Simulation summary

[LDA] Ca4Al3Si [Pmm2], Zn substituting for Si, 1 in 4: DOS near EF (about ±0.4 eV) = 0.626 states/eV per atom
[HSE06] Y3Pd4Ga4 [C2/m, monoclinic], lead incorporated on the gallium sublattice (Pb_Ga), 1/12 substitution: DOS near EF (about ±0.4 eV) = 0.446 states/eV per atom
[PBEsol] ZrAu [P4/nmm, tetragonal], silver incorporated on the gold sublattice (Ag_Au), 1/16 substitution: DOS near EF (about ±0.4 eV) = 0.542 states/eV per atom
[HSE06+D3(BJ)] 1T-niobium ditelluride [P-3m1, trigonal], bismuth incorporated on the niobium sublattice (Bi_Nb), doped with 25% bismuth (remark: doubtful): DOS near EF (about ±0.4 eV) = 0.383 states/eV per atom
[PBEsol] U2Rh2In [P4/mbm, tetragonal], platinum incorporated on the rhodium sublattice (Pt_Rh), doped with 25% platinum: DOS near EF (about ±0.4 eV) = 2.296 states/eV per atom, DOS spin polarization near EF = 52.87 %, total spin moment ms of the cell = 5.582 μB, maximum spin magnetic moment on a single atom = 1.325 μB
[LDA] K2ScRuO6 [Fm-3m, cubic], strontium incorporated on the potassium sublattice (Sr_K), 1/8 substitution: DOS near EF (about ±0.4 eV) = 0.408 states/eV per atom
[r²SCAN+SOC] LaInAl [P31m, trigonal]: DOS near EF (about ±0.4 eV) = 0.556 states/eV per atom
[PBEsol] Rh3Co4 [Imm2, orthorhombic]: DOS near EF (about ±0.4 eV) = 1.431 states/eV per atom, DOS spin polarization near EF = -15.92 %, maximum spin magnetic moment on a single atom = 1.730 μB
[HSE06] W3O8 [P2/c, monoclinic], tantalum incorporated on the tungsten sublattice (Ta_W) (site 1 of 2), 1/12 substitution (remark: doubtful: the cell isn't fully relaxed): DOS near EF (about ±0.4 eV) = 0.176 states/eV per atom
[r²SCAN] IrRhPd [P-3m1, trigonal]: DOS near EF (about ±0.4 eV) = 1.207 states/eV per atom
[GFN1-xTB (tight binding)] Ge5SiC [Imm2, orthorhombic], indium incorporated on the germanium sublattice (In_Ge) (site 7 of 10), doped with 10% indium: DOS near EF (about ±0.4 eV) = 0.174 states/eV per atom
[HSEsol] Cr2WMoC4 [Pmm2, orthorhombic], neutral vacancy on the chromium sublattice (V_Cr) (site 1 of 2), calculated in a cell of 32 atoms: DOS near EF (about ±0.4 eV) = 0.229 states/eV per atom
[r²SCAN] Sc3HfZr2Ir6 [Cmmm, orthorhombic]: DOS near EF (about ±0.4 eV) = 0.533 states/eV per atom, ScHfIr2–ScZrIr2 mixing energy (P4/mmm endmembers as reference) = 1.666 meV/atom
[LDA] InAl2 [P-3m1, trigonal], cadmium incorporated on the aluminum sublattice (Cd_Al), 1/18 substitution: DOS near EF (about ±0.4 eV) = 0.412 states/eV per atom
[TM] Nb2Fe3Co [R-3m, rhombohedral]: DOS near EF (about ±0.4 eV) = 1.207 states/eV per atom, DOS spin polarization near EF = -5.77 %, maximum spin magnetic moment on a single atom = 1.392 μB
[HSE06+D3(BJ)] TaW3S2Se6 [P-6m2, hexagonal], neutral sulfur-on-selenium antisite (S_Se) (site 2 of 3), calculated in a cell of 48 atoms: DOS near EF (about ±0.4 eV) = 0.143 states/eV per atom
[mBEEF] ErNi4Cd [F-43m, cubic], palladium incorporated on the nickel sublattice (Pd_Ni), 1/16 substitution: DOS near EF (about ±0.4 eV) = 0.979 states/eV per atom, DOS spin polarization near EF = -51.33 %, total spin moment ms of the cell = 14.8 μB, maximum spin magnetic moment on a single atom = 2.600 μB
[OFR2] Mg4Ag3 [R-3, rhombohedral], neutral vacancy on the silver sublattice (V_Ag), calculated in a cell of 28 atoms (remark: doubtful): DOS near EF (about ±0.4 eV) = 0.333 states/eV per atom
[r²SCAN] Mg4Pd5Bi4 [R3m, rhombohedral]: DOS near EF (about ±0.4 eV) = 0.341 states/eV per atom
[TPSS] Sr3Cu3Zn8 [Immm, orthorhombic], aluminum incorporated on the zinc sublattice (Al_Zn) (4-fold site), doped with 12.5% aluminum: DOS near EF (about ±0.4 eV) = 0.428 states/eV per atom
[r²SCAN+SOC] Th5Pb4 [P63/mcm, hexagonal], bismuth incorporated on the lead sublattice (Bi_Pb) (8-fold site), 1/16 substitution: DOS near EF (about ±0.4 eV) = 0.737 states/eV per atom
[r²SCAN+SOC] TiMoC [R3m], neutral Ti vacancy (site 1 of 2), 24-atom cell: DOS near EF (about ±0.4 eV) = 0.675 states/eV per atom
[rev-vdW-DF2] Zr3C2 [R-3m, rhombohedral], neutral vacancy on the zirconium sublattice (V_Zr) (6-fold site), calculated in a cell of 35 atoms: DOS near EF (about ±0.4 eV) = 0.614 states/eV per atom
[HISS] A15 Mo3Ge [Pm-3n]: DOS near EF (about ±0.4 eV) = 0.374 states/eV per atom